Calculations on tris(acetylacetonato)ruthenium adsorbed on a full inhibitor layer of acetic acid (bound by AcOH + OH* → C2H3O2* + H2O; 3.4 per nm²) on amorphous SiO2 with 4.1 OH/nm² (1.45 nm² cell) with HSE06-D3(BJ)//r2SCAN+rVV10 (remark: not checked against measurements; crowded by its periodic images; one patch of a glass that a learned potential made; the slab has a lower form) yield a ΔE_ads for the molecularly adsorbed state (negative = stable) of -1.26 eV. Calculations on (cyclopentadienyl)tris(dimethylamido)hafnium adsorbed on a full inhibitor layer of N,N-dimethylaniline (bound by PhNMe2 → C8H10N* + ½ H2; 1.9 per nm²), less one molecule per cell, on bare Ru(0001) (1.57 nm² cell) with r2SCAN+rVV10 (remark: not checked against measurements) yield a ΔE_ads for the molecularly adsorbed state (negative = stable) of -1.41 eV.